Computed values

1. reaction Ru(MeCp)2* → Ru(MeCp)* + (MeCp)* on Ru(0001) precovered with 10.1 H per nm², 1.59 nm² cell: harmonic transition-state theory on RPBE//rev-vdW-DF2 (remark: the search may have missed a lower arrangement of the layer; DFT didn't follow the whole path; may be too fast, as any rise to the separated fragments isn't counted; the reactant is unbound in this method, so this means little) log10 of the forward rate constant in s⁻¹ (200 °C) -5.5, log10 of the forward rate constant in s⁻¹ (300 °C) -2.3, log10 of the forward rate constant in s⁻¹ (400 °C) -0.1
2. amorphous In-Ga-Zn-O (In:Ga:Zn = 4:2:3), In atom (neighbours O at 2.13, 2.17, 2.19, 2.29, 2.35 and 2.44 Å; nearest metal Zn at 3.07 Å; 3.6 Å from the defect) at an O vacancy holding one H (charge 0; as H on metal; the missing O was bonded to 1 In, 1 Ga and 2 Zn; nearest metals Zn at 1.8 Å, Ga at 1.9 Å, Zn at 2.1 Å, In at 2.6 Å and Zn at 3.3 Å): HSE06 on r2SCAN geometries (remark: not checked against measurements; a learned potential made the glass; it may ionize in a larger cell; this method's Ga and In couplings were 30 to 70% too small in two measured radicals; the isotropic part lacks core polarization; this form is never the stable one in HSE06) isotropic ¹¹⁵In hyperfine coupling 207 MHz, principal ¹¹⁵In hyperfine value (smallest in size) 204 MHz, principal ¹¹⁵In hyperfine value (middle in size) 204 MHz, principal ¹¹⁵In hyperfine value (largest in size) 214 MHz
3. Gd-substituted m-phase Hf₀.₇₅Zr₀.₂₅O₂ (P21/c) with a Gd cation fraction of 6.25% and a compensating O-vacancy fraction of 1.56%, stress-free, one quasi-random Hf23Zr7Gd2O63 cell: HSE06 (remark: not checked against measurements; 4f levels left out) calculated band gap (counting any defect levels) 5.41 eV
4. amorphous In-Ga-Zn-O (In:Ga:Zn = 1:1:2), In atom (with a share of the trapped electrons; neighbours O at 2.11, 2.12 and 2.39 Å; nearest metal Zn at 2.68 Å; 1.38 Å from the defect) at an O vacancy with one H 4.8 Å away (charge -1; as H on metal; the missing O was bonded to 1 In and 2 Zn; the metals nearest to the vacant site are In at 1.4 Å, Zn at 2.0 Å, Zn at 2.5 Å, Zn at 3.1 Å and Zn at 3.3 Å): r2SCAN ΔSCF (remark: not checked against measurements; a learned potential made the glass; metals trap two of the electrons, and in HSE06 such forms are almost never as stable as charge +1; without the cell's charged background, about 0.2 eV higher per unit of positive charge) core-level In 3d binding-energy shift (relative to its element's mean in the defect-free film) -0.60 eV
5. tungsten nitride (WN) in Pm3̄m, one Cl atom captured by the W monovacancy, Cl next to 3 W and 7 N, host N displaced off the lattice sites, including the vacancy's formation, Cl taken from Cl2 gas, removed W referred to the pure element: PBEsol on rescaled r2SCAN geometries (remark: not checked against measurements) solution energy (without zero-point energy) 3.43 eV, solution energy (with zero-point energy from r2SCAN) 3.47 eV
6. the reaction HCN* → CH* + N* on Al/Co-terminated CoAl(110) precovered with 14.3 Al per nm², 0.91 nm² cell: optB88-vdW//rev-vdW-DF2 (remark: the same calculation in rev-vdW-DF2 missed its lab check on clean surfaces' barriers; the surface itself rearranges) reverse activation barrier from the separately adsorbed products 2.66 eV
7. tetragonal (P42/nmc) HfO2 with La on 6.25% of the cation sites and compensating vacancies on 1.56% of the O sites, clamped to the polar phase's (001) plane at -2% biaxial strain, in its own lowest orientation, one quasi-random Hf30La2O63 cell: HSE06 on r2SCAN+rVV10 geometries (remark: the same calculation in r2SCAN+rVV10 missed its lab check; the tetragonal cell is distorted, and is tetragonal only on average) energy relative to the polar Pca21 film 19.2 meV per formula unit
8. freestanding (010)-oriented HfO₂ thin film 6 cation layers thick, cut from the ferroelectric orthorhombic Pca2_1 phase, polar axis c, 2×1 cell, bare, doped with 2 Al for Hf and 1 O vacancy per 53 Å² cell, dopants in the middle layers: r2SCAN+rVV10 (remark: not checked against measurements; the doped film is only metastable; the k-mesh can miss a band edge) ionisation energy (face with the higher vacuum level before doping) 8.16 eV, ionisation energy (face with the lower vacuum level before doping) 7.88 eV, electron affinity (face with the higher vacuum level before doping) 4.25 eV, electron affinity (face with the lower vacuum level before doping) 3.97 eV, calculated band gap (counting any surface states) 3.91 eV
9. amorphous gallium zinc oxide with an atomic Ga:Zn ratio of 5:1, Ga atom (bonded to 4 O; 2.79 Å from the defect) at interstitial H (charge -1; as a hydroxyl; nearest metals Ga at 2.5 Å, Ga at 2.8 Å, Ga at 2.8 Å, Ga at 2.8 Å and Zn at 3.2 Å): r2SCAN (remark: such values missed their lab check; a learned potential made the glass; metals trap two of the electrons) quadrupole coupling C_Q of ⁷¹Ga 12.8 MHz, field-gradient asymmetry η 0.77
10. phosphorus at the Σ27 (115)[11̄0] symmetric tilt boundary in face-centered cubic copper, one solute atom per 1.00 nm²: RPBE (remark: only its sign in r2SCAN was checked against measurements) Rice-Wang change in the work of separation per solute atom (negative if embrittling) (solute at its most stable site on either fracture surface) -0.83 eV
11. homogeneous gas reaction Al(CH₃)₃ + CF₃ → Al(CH₂)(CH₃)₂ + CHF₃ (abstraction route): CCSD(T)//ωB97X-D3(BJ) (remark: the same calculation in ωB97M-V missed its lab check on activation energies) activation enthalpy at 298 K (from separated reactants, doublet path) 29.5 kJ/mol
12. fluorinated monoclinic HfO2(-111), with 18.3 F per nm², surface Hf atom (bonded to 5 F and 2 O, and to Cl of the adsorbate; 1.1 Å below the adsorbate-free surface's top heavy atom) beside intact adsorbed AlCl3, coverage 0.76 per nm²: r2SCAN ΔSCF on r2SCAN+rVV10 geometries (remark: its lab check passed, but had no case like this; the surface is metastable, as it has a lower form; a bond of the surface opens; less sure for a transition metal in a compound) initial-state part of the Hf 4f7/2 shift (relative to the substrate's own line) 1.81 eV